Simulation summary

| Formula | Space group | Method | Reflectance (λ = 450 nm) [%] | Reflectance (λ = 550 nm) [%] | Reflectance (λ = 633 nm) [%] | Reflectance (λ = 650 nm) [%] |
|---|---|---|---|---|---|---|
| Bi2Pd3Sr | C2/m | r²SCAN | 45 | 47 | 50 | 51 |